With r2SCAN meta-GGA, we obtain for neutral V_Na in anti-ReO3-type Na3N (in the nitrogen-rich limit, using a cell of 32 atoms) an E_f of 2.18 eV.
Calculations on neutral Ir_Ge (site 3 of 3) in tetragonal La2Ir3RhGe4 [P-4m2, No. 115] (30-atom cell, μi = μi(pure element)) with SevenNet-l3i5 (machine-learned potential) yield an E_f of 2.47 eV.
Calculations on neutral Pd_Hf in orthorhombic HfPdSi [Pnma, No. 62] (24-atom cell, μi = μi(pure element)) with PET-OMat-S (machine-learned potential) yield an E_f of 1.47 eV.
Calculations on neutral V_Cd (site 5 of 6) in orthorhombic Cd2SeTe [Pmm2, No. 25] (24-atom cell, μi = μi(pure element)) with PET-OMat-S (machine-learned potential) yield an E_f of 2.43 eV.
Calculations on neutral Sn_In in hexagonal Au2InSn3 [P-6m2, No. 187] (36-atom cell, μi = μi(pure element)) with rMS-RPBEl (remark: doubtful: it includes the strain energy of another functional's geometry) yield an E_f of -0.13 eV.
Calculations on neutral V_W in tetragonal NbWMo2 [P4/mmm, No. 123] (32-atom cell, μi = μi(pure element)) with r2SCAN+SOC (remark: doubtful: it includes the strain energy of another functional's geometry) yield an E_f of 4.59 eV.
With SCAN+rVV10, we obtain for neutral Te_Bi (site 1 of 3) in triclinic Ge2Bi3SbTe8 [P1, No. 1] (28-atom cell, μi = μi(pure element)) (remark: doubtful: it includes the strain energy of another functional's geometry) an E_f of 1.05 eV.
With OFR2, we obtain for neutral V_Sr in tetragonal Sr2Pt3AgAl4 [P-4m2, No. 115] (30-atom cell, μi = μi(pure element)) (remark: doubtful: it includes the strain energy of another functional's geometry) an E_f of 3.18 eV.